Simulation summary

[rev-vdW-DF2] Si0.5Ge0.5(100), with OH on each dimer's Si and H on its Ge, on alternate sides of the row, band of the torsion of OH bonded to Si (2 modes per cell) at the reacting site after the step O-H* + MoO2Cl2 → O-MoO2Cl* + HCl, 1.2 nm² cell (remark: not checked against measurements; one random arrangement of the alloy; the product may have lower forms): per-cell infrared absorption intensity for light polarized normal to the surface = 13 km/mol